r2SCAN+rVV10 predicts that a surface Zn atom (bonded to 2 F and O, and to Cl of the adsorbate; 1.3 Å below the adsorbate-free surface's top heavy atom) beside reacted BCl3 (split into BCl2 (on O) and Cl (on Zn)) on fluorinated wurtzite ZnO(10-10), with 11.9 F per nm² (coverage 0.75 per nm²) (remark: the surface is metastable, as it has a lower form; other products may be lower) has a shortest bond length Zn-F of 1.94 Å, a longest bond length Zn-F of 2.14 Å, a bond length Zn-O of 2.04 Å and a bond length Zn-Cl (to the adsorbate) of 2.36 Å.